Ga₅Rh₃Ho₂ (Ibam); r2SCAN meta-GGA (remark: 4f moments left out); magnetic moment 0.00 μB per atom
InSbSi₂Te₆ (P312); r²SCAN+rVV10; volume 31.9 Å³ per atom